Computed values

Crystal; Theory; Remark; Result
P4/mmm FePt(101) on C2/c SrAl4O7(100); r2SCAN+rVV10; this method failed a lab check: work of separation; work of separation 1.01 J/m2
Pmn21 Ag3PS4(110) on P63mc GaN(10-10); r2SCAN+rVV10; -; "work of separation 0.956 J/m2; minimum atom–atom distance between film and substrate 2.14 angstrom; interfacial dipole energy 0.187 eV"